| crystal | system | method | remark | Bader charge of I (ground state) [e] | Bader charge of I (with the core hole, counting its charge) [e] | adsorbate's gain of Bader electrons with the core hole (which overstates the charge transfer) |
|---|---|---|---|---|---|---|
| amorphous InGaZnO₄ surface at a coverage of 6.9 OH per nm² | I atom (bonded to Si; accepting an H bond from O) of intact adsorbed SiH2I2, coverage = 0.86/nm2 | r2SCAN on r2SCAN+rVV10 geometries | one small patch, and a learned potential made the glass; the surface is metastable, as it has a lower form; at best metastable, as a reacted form is lower | -0.55 | 0.12 | 0.15 |